Simulation summary

1. Si2CN4 in No. 41, point defect W_Si: r2SCAN meta-GGA (remark: the spin is unsure) W local moment for q = +1 (PAW sphere) 0.80 Bohr magnetons, W local moment for q = 0 (PAW sphere) 1.57 Bohr magnetons, W local moment for q = -3 (PAW sphere) 0.75 Bohr magnetons